Calculated properties

Compound & System & Functional & Remark & Result \\
\hline
the gas-phase abstraction GeCl2 + SiH3 → GeCl + SiH3Cl & - & transition-state theory with Eckart tunneling on ωB97M-V//ωB97X-D3(BJ) & overstated, as the saddle lies below the reactants & log10(k∞/k_coll) at 100 °C -0.1; log10(k∞/k_coll) at 200 °C -0.5; log10(k∞/k_coll) at 300 °C -1.1; log10(k∞/k_coll) at 400 °C -1.5 \\
amorphous HfO₂ with 6.7 OH/nm², functionalized by O-H* + MoO₂Cl₂ → O-MoO₂Cl* + HCl & reaction MoO2Cl* + H2 → MoHO2* + HCl, in-plane cell area 1.19 nm², pressure of the gas 10 Pa & transition-state theory on r2SCAN+rVV10 & not checked against measurements; no saddle was found; one patch of a glass that a learned potential made & log10 of the reactive uptake coefficient at 250 °C -15.2 \\
TaCl₅ + SiH₂Cl₂ → Ta(SiHCl₂)Cl₄ + HCl (silylation, gas phase) & - & transition-state theory with Eckart tunneling on ωB97M-V//ωB97X-D3(BJ) & not checked against measurements & log10(k∞/k_coll) at 100 °C -26.7; log10(k∞/k_coll) at 200 °C -22.1; log10(k∞/k_coll) at 300 °C -19.1; log10(k∞/k_coll) at 400 °C -17.0 \\
gas-phase addition Nb((CH3)3CN)(N(CH3)2)3 + H2 → NbH((CH3)3CNH)(N(CH3)2)3 & - & transition-state theory with Eckart tunneling on ωB97M-V//ωB97X-D3(BJ) & not checked against measurements; may be far slower at low pressure & log10(k∞/k_coll) at 100 °C -21.1; log10(k∞/k_coll) at 200 °C -17.5; log10(k∞/k_coll) at 300 °C -15.0; log10(k∞/k_coll) at 400 °C -13.3 \\
the gas-phase abstraction MoCl4 + SiH3 → MoCl3 + SiH3Cl & - & transition-state theory with Eckart tunneling on ωB97M-V//ωB97X-D3(BJ) & not checked against measurements; in ωB97M-V at 300 °C it's limited by collisions, so only an upper bound; overstated, as the saddle lies below the reactants & log10(k∞/k_coll) at 100 °C 0.0; log10(k∞/k_coll) at 200 °C 0.0; log10(k∞/k_coll) at 300 °C -0.3; log10(k∞/k_coll) at 400 °C -0.7 \\
clean (100)-oriented TiN surface & reaction [C4H7O]* + MoCl5 → Cl* + [C4H7O]MoCl4* at a full inhibitor layer of butanal (bound by butanal → C4H7O* + ½ H2; 5.6 per nm²), less one molecule per cell,, in-plane cell area 1.78 nm², pressure of the gas 10 Pa & transition-state theory on optB88-vdW//r2SCAN+rVV10 & not checked against measurements; an upper limit; with estimated vibrations & log10 of the reactive uptake coefficient at 400 °C 0.0 \\
gas-phase reaction Hf(CH3)2Cp2 + SiH3OH → Hf(OSiH3)(CH3)2Cp + CpH & second reactant: a molecular model of a lone silanol, in its smallest model; surface modeled: silica & transition-state theory with Eckart tunneling on ωB97M-V//ωB97X-D3(BJ) & not checked against measurements; part of the path wasn't followed, so the barrier may be higher & log10(k∞/k_coll) at 100 °C -15.2; log10(k∞/k_coll) at 200 °C -13.3; log10(k∞/k_coll) at 300 °C -12.0; log10(k∞/k_coll) at 400 °C -11.0 \\
bare W(110) & reaction Hf(NO3)4 → HfN4O12* (with its ring open) at a full inhibitor layer of butanethiol (bound by BuSH → C4H9* + S* + ½ H2; 2.7 per nm²), 1.48 nm² cell, gas at 10 Pa & transition-state theory on r2SCAN+rVV10 & not checked against measurements; an upper limit; with estimated vibrations & log10 of the reactive uptake coefficient at 250 °C 0.0 \\
Al(CH₃)₂Cl + SiH₄ → Al(SiH₃)(CH₃)₂ + HCl (silylation, gas phase) & - & transition-state theory with Eckart tunneling on ωB97M-V//ωB97X-D3(BJ) & not checked against measurements & log10(k∞/k_coll) at 100 °C -28.4; log10(k∞/k_coll) at 200 °C -23.1; log10(k∞/k_coll) at 300 °C -19.7; log10(k∞/k_coll) at 400 °C -17.2 \\
gas-phase reaction Al(CH₃)₃ + N₂H₄ → Al(NH₂NH)(CH₃)₂ + CH₄ & - & transition-state theory with Eckart tunneling on ωB97M-V//ωB97X-D3(BJ) & this method missed its lab check on rates & log10(k∞/k_coll) at 100 °C -7.3; log10(k∞/k_coll) at 200 °C -6.8; log10(k∞/k_coll) at 300 °C -6.4; log10(k∞/k_coll) at 400 °C -6.1 \\
reaction PtCl₂(CO)₂(g) + SiH₃N(CH₃)₂(g) → Pt(N(CH₃)₂)Cl(CO)₂(g) + SiH₃Cl(g) (ligand exchange) & - & transition-state theory with Eckart tunneling on ωB97M-V//ωB97X-D3(BJ) & not checked against measurements & log10(k∞/k_coll) at 100 °C -13.9; log10(k∞/k_coll) at 200 °C -12.5; log10(k∞/k_coll) at 300 °C -11.6; log10(k∞/k_coll) at 400 °C -10.9 \\
gas-phase ligand exchange between Hf(N(CH₃)₂)4 and SiH₄ yielding Hf(N(CH₃)₂)3(SiH₃) and HN(CH₃)₂ & - & transition-state theory with Eckart tunneling on ωB97M-V//ωB97X-D3(BJ) & not checked against measurements & log10(k∞/k_coll) at 100 °C -19.4; log10(k∞/k_coll) at 200 °C -16.1; log10(k∞/k_coll) at 300 °C -13.9; log10(k∞/k_coll) at 400 °C -12.3 \\
the gas-phase abstraction Ru(PhEt)(chd) + CH3 → Ru(cyclo[CH2CHCHCHCHCH])(PhEt) + CH4 & PhEt: ethylbenzene, chd: 1,3-cyclohexadiene & transition-state theory with Eckart tunneling on ωB97M-V//ωB97X-D3(BJ) & not checked against measurements & log10(k∞/k_coll) at 100 °C -8.8; log10(k∞/k_coll) at 200 °C -8.0; log10(k∞/k_coll) at 300 °C -7.4; log10(k∞/k_coll) at 400 °C -6.9 \\
homogeneous gas reaction in which Ru(C₆H₆) oxidatively adds NH₃ to afford RuH(C₆H₆)(NH₂) & - & transition-state theory with Eckart tunneling on ωB97M-V//ωB97X-D3(BJ) (ωB97X-V for some structures) & this method missed its lab check on rates; needs a change of spin, so may be far slower; may be far slower at low pressure & log_10(reactive collisions/total collisions) at 100 °C for the triplet path in the high-P limit -6.0; log_10(reactive collisions/total collisions) at 200 °C for the triplet path in the high-P limit -5.5; log_10(reactive collisions/total collisions) at 300 °C for the triplet path in the high-P limit -5.1; log_10(reactive collisions/total collisions) at 400 °C for the triplet path in the high-P limit -4.8 \\
bare Ru(0001) & reaction RuO4 → RuO3* + O* at a full inhibitor layer of butyl(dimethylamino)dimethylsilane (bound by SiMe2(nBu)(NMe2) → SiC8H20N* + ½ H2; 1.9 per nm²), less one molecule per cell,, 1.57 nm² cell, gas at 10 Pa & transition-state theory on rev-vdW-DF2//r2SCAN+rVV10 & not checked against measurements; an unconfirmed saddle; with estimated vibrations & log10 of the reactive uptake coefficient at 250 °C 0.0 \\
amorphous SiO2 with 4.1 OH per nm² & reaction O-H* + Zr(NMe2)4 → O-Zr(NMe2)3* + HNMe2 (with further changes of bonds; Zr(NMe2)4 = tetrakis(dimethylamido)zirconium), 1.45 nm² cell, gas at 10 Pa & transition-state theory on rev-vdW-DF2//r2SCAN+rVV10 & this method missed its lab check on sticking probabilities; an upper limit; no saddle was found; one patch of a glass that a learned potential made; the slab has a lower form & log10 of the reactive uptake coefficient at 250 °C 0.0 \\
clean Cu(111) surface & reaction HfI4 → HfI3* + I* at a full inhibitor layer of ethanol (bound by EtOH → C2H5O* + ½ H2; 4.7 per nm²), in-plane cell area 1.48 nm², pressure of the gas 10 Pa & transition-state theory on r2SCAN+rVV10 & not checked against measurements; from a constrained structure, not a true saddle; includes a rearrangement of the surface; the inhibitors move aside, over an unknown barrier; with estimated vibrations & log10 of the reactive uptake coefficient at 250 °C 0.0 \\
homogeneous gas reaction in which Ru(CO)₄ oxidatively adds HCl to afford RuHCl(CO)₄ & - & transition-state theory with Eckart tunneling on ωB97M-V//ωB97X-D3(BJ) & this method missed its lab check on rates; part of the path wasn't followed, so the barrier may be higher; overstated, as the saddle lies below the reactants; may be far slower at low pressure & log10(k∞/k_coll) at 100 °C -1.7; log10(k∞/k_coll) at 200 °C -2.2; log10(k∞/k_coll) at 300 °C -2.6; log10(k∞/k_coll) at 400 °C -2.8 \\
gas-phase ligand-exchange reaction MoF₅ + Si₂H₆ → MoHF₄ + SiH₃SiH₂F & - & transition-state theory with Eckart tunneling on ωB97M-V//ωB97X-D3(BJ) (ωB97X-V for some structures) & not checked against measurements & log10(k∞/k_coll) at 100 °C -11.3; log10(k∞/k_coll) at 200 °C -10.0; log10(k∞/k_coll) at 300 °C -9.2; log10(k∞/k_coll) at 400 °C -8.5 \\
gas-phase ligand-exchange reaction TaF₅ + SiCl₄ → TaClF₄ + SiCl₃F & - & transition-state theory with Eckart tunneling on ωB97M-V//ωB97X-D3(BJ) & not checked against measurements & log10(k∞/k_coll) at 100 °C -12.3; log10(k∞/k_coll) at 200 °C -10.8; log10(k∞/k_coll) at 300 °C -9.8; log10(k∞/k_coll) at 400 °C -9.0 \\
clean Mo(110) surface & reaction Mo(C6H6)2 → C12H11Mo* + H* (by C-H scission) at a full inhibitor layer of aniline (bound by aniline → C6H6N* + ½ H2; 2.6 per nm²), in-plane cell area 1.54 nm², pressure of the gas 10 Pa & transition-state theory on optB88-vdW//r2SCAN+rVV10 & not checked against measurements; a structure isn't fully relaxed; an unconfirmed saddle; the inhibitors move aside, over an unknown barrier; with estimated vibrations & log10 of the reactive uptake coefficient at 250 °C -13.0 \\
clean (001) surface of C54-TiSi₂ & reaction RuCpEt(CO)2 → C9H9O2Ru* + H* (by C-H scission; RuCpEt(CO)2 = dicarbonyl(cyclopentadienyl)(ethyl)ruthenium), in-plane cell area 1.57 nm², pressure of the gas 10 Pa & transition-state theory on rev-vdW-DF2//r2SCAN+rVV10 & this method missed its lab check on sticking probabilities; the slab has a lower form; with estimated vibrations & log10 of the reactive uptake coefficient at 250 °C 0.0 \\
gas-phase ligand-exchange reaction TiF₄ + Si₂H₆ → TiHF₃ + SiH₃SiH₂F & - & transition-state theory with Eckart tunneling on ωB97M-V//ωB97X-D3(BJ) & not checked against measurements & log10(k∞/k_coll) at 100 °C -19.6; log10(k∞/k_coll) at 200 °C -16.4; log10(k∞/k_coll) at 300 °C -14.3; log10(k∞/k_coll) at 400 °C -12.8 \\
gas-phase ligand-exchange reaction HfCl₄ + Al(C₂H₅)₃ → Hf(C₂H₅)Cl₃ + Al(C₂H₅)₂Cl & - & transition-state theory with Eckart tunneling on ωB97M-V//ωB97X-D3(BJ) & not checked against measurements; a lower saddle may exist; overstated, as the saddle lies below the reactants & log10(k∞/k_coll) at 100 °C -3.3; log10(k∞/k_coll) at 200 °C -3.9; log10(k∞/k_coll) at 300 °C -4.2; log10(k∞/k_coll) at 400 °C -4.4 \\
the gas-phase oxidative addition Rh(acac)(cod) + NH3 → RhH(acac)(NH2)(cod) & acac: acetylacetonate, cod: 1,5-cyclooctadiene & transition-state theory with Eckart tunneling on ωB97M-V//ωB97X-D3(BJ) & this method missed its lab check on rates; may be far slower at low pressure & log10(k∞/k_coll) at 100 °C -27.6; log10(k∞/k_coll) at 200 °C -22.7; log10(k∞/k_coll) at 300 °C -19.5; log10(k∞/k_coll) at 400 °C -17.1 \\
a-Ta₂O₅ slab with 4.7 surface OH per nm² & reaction O-H* + HfCp(NMe2)3 → O-Hf(C5H5)(NMe2)2* + HNMe2 (HfCp(NMe2)3 = (cyclopentadienyl)tris(dimethylamido)hafnium), in-plane cell area 1.27 nm², pressure of the gas 10 Pa & transition-state theory on ωB97M-V//r2SCAN+rVV10 & r2SCAN+rVV10 missed its lab check on sticking probabilities; an upper limit; no saddle was found; one patch of a glass that a learned potential made; the slab has a lower form & log10 of the reactive uptake coefficient at 250 °C 0.0 \\
gas-phase protolysis Ir(acac)(CO)2 + HCl → IrCl(CO)2 + Hacac & Hacac: acetylacetone (enol), acac: acetylacetonate & transition-state theory with Eckart tunneling on ωB97M-V//ωB97X-D3(BJ) & this method missed its lab check on rates & log10(k∞/k_coll) at 100 °C -13.6; log10(k∞/k_coll) at 200 °C -11.5; log10(k∞/k_coll) at 300 °C -10.2; log10(k∞/k_coll) at 400 °C -9.2 \\
AlN(0001), with NH2 on three in four of the top Al atoms and NH3 on the rest & reaction N-H* + Ru(acac)2(CO)2 → N-Ru(acac)(CO)2* + Hacac (Ru(acac)2(CO)2 = bis(acetylacetonato)dicarbonylruthenium), 1.00 nm² cell, gas at 10 Pa & transition-state theory on r2SCAN+rVV10 & this method missed its lab check on sticking probabilities; a higher saddle may lie on the way; no saddle was found; the polar slab has an unscreened field & log10 of the reactive uptake coefficient at 250 °C -11.4 \\
gas-phase abstraction Pt(CH3)2(cod) + H → Pt(CH2)(CH3)(cod) + H2 & cod: 1,5-cyclooctadiene & transition-state theory with Eckart tunneling on ωB97M-V//ωB97X-D3(BJ) & not checked against measurements & log10(k∞/k_coll) at 100 °C -5.1; log10(k∞/k_coll) at 200 °C -4.6; log10(k∞/k_coll) at 300 °C -4.2; log10(k∞/k_coll) at 400 °C -3.9 \\
gas-phase reaction MoO2Br2 + Si(OCH3)(OSiH3)3 → MoO(OSi(OSiH3)3)(CH3O)Br2 & second reactant: a molecular model of a methoxy group; surface modeled: silica & transition-state theory with Eckart tunneling on ωB97M-V//ωB97X-D3(BJ) & not checked against measurements; part of the path wasn't followed, so the barrier may be higher & log10(k∞/k_coll) at 100 °C -14.4; log10(k∞/k_coll) at 200 °C -13.1; log10(k∞/k_coll) at 300 °C -12.2; log10(k∞/k_coll) at 400 °C -11.6 \\
the gas-phase silylation Rh(CH2CHCHCH2)Cp + SiH4 → Rh(CH2CHCHCH2)(SiH3) + CpH & - & transition-state theory with Eckart tunneling on ωB97M-V//ωB97X-D3(BJ) & not checked against measurements; part of the path wasn't followed, so the barrier may be higher; a far lower saddle may exist; another path may be far faster & log10(k∞/k_coll) at 100 °C -23.2; log10(k∞/k_coll) at 200 °C -18.5; log10(k∞/k_coll) at 300 °C -15.8; log10(k∞/k_coll) at 400 °C -13.9 \\
bimolecular gas-phase insertion step SiF₂ + MoO₂Cl₂ → MoO₂(SiClF₂)Cl & - & transition-state theory with Eckart tunneling on ωB97M-V//ωB97X-D3(BJ) & this method missed its lab check on rates; a lower saddle may exist; may be far slower at low pressure & log10(k∞/k_coll) at 100 °C -6.3; log10(k∞/k_coll) at 200 °C -6.1; log10(k∞/k_coll) at 300 °C -6.0; log10(k∞/k_coll) at 400 °C -5.9 \\